First-principles data

DFT-r2SCAN gives a Zn atom (bonded to 4 O; 3.37 Å from the defect) at an O vacancy holding one H (charge -1; as H on metal; the missing O was bonded to 2 In and 2 Zn; nearest metals Zn at 2.1 Å, In at 2.2 Å, In at 2.3 Å, Zn at 2.8 Å and Zn at 3.0 Å) in amorphous indium-zinc oxide (1:3 In:Zn) (remark: not checked against measurements; a learned potential made the glass; it may ionize in a larger cell; metals trap two of the electrons, and in HSE06 such forms are almost never as stable as charge +1; without the cell's charged background, about 0.2 eV higher per unit of positive charge; with the core hole its sign may differ) a Zn 1s BE shift (initial state only) vs. mean Zn BE of the defect-free film of -0.14 eV and a ΔEB(Zn 1s, initial state) with respect to the same site in the defect-free cell of 0.10 eV.
PBEsol ΔSCF on r2SCAN+rVV10 geometries predicts that a C atom (bonded to H and 2 C; 3.2 Å above the adsorbate-free surface's top heavy atom) of intact adsorbed pyridine on OH-terminated α-Al2O3(1-102) with terminal and bridging OH densities of 4.1 and 4.1 nm⁻², respectively (θ = 0.82 nm⁻²) has a C 1s binding energy (referenced to the vacuum level of the adsorbate-free surface, calibrated to one measured line) of 290.57 eV.
rev-vdW-DF2 gives Rh(CH2CHCH2)(CO)2 adsorbed on the Al/Rh-terminated (110) surface of RhAl precovered with Al at 15.8 nm⁻² (1.01 nm² of surface per periodic cell) (remark: the surface itself rearranges) a shortest Rh-Al distance (adsorbate Rh, surface Al) of 2.49 Å, a shortest C-Al distance (adsorbate C, surface Al) of 2.02 Å, a shortest O-Al distance (adsorbate O, surface Al) of 1.81 Å, a maximum Rh-C bond length within the adsorbate of 2.40 Å, a longest intra-adsorbate C-C bond length of 1.46 Å and a maximum C-O bond length within the adsorbate of 1.39 Å.
DFT-r2SCAN predicts that (Mg, Zr) co-doped layered hexagonal AlN with 16.7% Mg and 16.7% Zr on the cation sites, layers held flat (Al32Mg8Zr8N48 SQS supercell, one configuration, coherent with wurtzite (0001) at +2% biaxial strain) (remark: not checked against measurements) has an a-axis length of 3.312 Å and a unit-cell dimension along the c axis of 4.456 Å.
transition-state theory on HSE06-D3(BJ)//r2SCAN+rVV10 gives the etch step Cl2(g) → Cl (on a further Si) + Cl (on the site's own Si and its neighbour Si), with the surface's Si-Si and Si-Si parted (the first reaction of Cl2 near the Si-Si back bond of (*Si)(*SiH)2SiCl) on H-covered Si(110) with one adatom bound to each topmost Si (computational cell spanning 1.25 nm² in the surface plane) (remark: r2SCAN+rVV10 missed its lab check on barriers; a lower path may exist; another bond may react more easily) a decadic logarithm of the barrier-crossing frequency per vacant site in s⁻¹ from the gas at 1 Torr and 25 °C of -9.8, a decadic logarithm of the barrier-crossing frequency per vacant site in s⁻¹ from the gas at 1 Torr and 250 °C of -4.4, a decadic logarithm of the barrier-crossing frequency per vacant site in s⁻¹ from the gas at 1 Torr and 600 °C of -1.4, a log10 k (k in s⁻¹, reaction from the adsorbed state, 25 °C) of -3.1 and a log10 k (k in s⁻¹, reaction from the adsorbed state, 250 °C) of 3.5.
DFT-r2SCAN gives an O atom (bonded to 2 In and 2 Zn; 3.53 Å from the defect) at an O vacancy (charge +2; the missing O was bonded to 1 In and 2 Zn; nearest metals In at 2.2 Å, Zn at 2.7 Å, Zn at 2.8 Å, Zn at 2.8 Å and Zn at 3.0 Å) in amorphous In-Ga-Zn oxide (In:Ga:Zn = 5:1:6) (remark: such values missed their lab check; a learned potential made the glass; includes a lasting rearrangement of the glass) a ¹⁷O quadrupole coupling constant (C_Q) of 2.91 MHz and an asymmetry parameter η of the electric field gradient tensor of 0.39.
HSE06 on r2SCAN geometries gives F-43m CdTe containing 9.0×10²⁰ cm⁻³ of I_Te defects (6.25% of Te sites) (ordered neutral dopants, r2SCAN+rVV10 lattice parameters of the pristine host, spin-orbit coupling neglected) (remark: this method missed its lab check; the sampled k-points may miss some valleys) a blue shift of the absorption edge of the undoped host at the same electron concentration in jellium of 1.288 eV, an optical mass m_opt with the donors replaced by host atoms and jellium at the same free-electron count of 0.354 m_0 and an unscreened ħω_p (undoped host, same electron count, jellium background) of 1.88 eV.
DFT-HSE06 gives interstitial Fe in ZrO2 (space group Pca21) (remark: a lower state may be missing; less sure for a partly filled d or f shell; the host's gap may be too narrow; this method missed its lab check) an E(4+/3+) - E_VBM of 1.05 eV, an E_CBM - E(4+/3+) of 4.48 eV, an E(3+/2+) - E_VBM of 2.07 eV, an E_CBM - E(3+/2+) of 3.46 eV, an E(2+/+) - E_VBM of 3.05 eV and an E_CBM - E(2+/+) of 2.48 eV.
rev-vdW-DF2 predicts that a MoSi2N4 homobilayer, layers parallel, sliding from AbBcBbA BcCaCcB into AbBcBbA CaAbAaC stacking (biaxial strain ε = -4%, site order: bottom to top, uppercase = anion) (remark: the same calculation in r2SCAN+rVV10 missed its lab check) has a width of a shear stacking boundary according to the Frenkel-Kontorova model of 8.55 nm.
optB88-vdW//rev-vdW-DF2 predicts that the reaction AlH(CH3)2* → Al(CH3)2* + H* on Al-terminated Al3Ta(110) precovered with 8.6 CH3 per nm² (1.4 nm² cell) (remark: the same calculation in rev-vdW-DF2 missed its lab check on clean surfaces' barriers; the layer has a lower arrangement that the search missed; the layer rearranges into a higher form than its reference, and a lower one may exist) has a transition-state energy referenced to the vapor-phase reactant of 1.04 eV.
DD-PBE0 on HSE06 geometries gives a substitutional Bi impurity at the Si site in beta-Si3N4 (charge -2, spin 1/2, about Cs symmetry, nucleus: Si with 4 N at 1.67 to 1.77 Å, 2.92 Å from the atom with the most spin, mean of 2 alike) a Voronoi spin population of the atom of 0.022 electrons.
PBE0-D3(BJ)//ωB97X-D3(BJ) predicts that the gas-phase dissociative ionization e⁻ + PCl2(hmds) → PCl(hmds)⁺ + Cl + 2 e⁻ (hmds: bis(trimethylsilyl)amido) (remark: not checked against measurements) has a 0 K thermochemical threshold energy of 9.81 eV.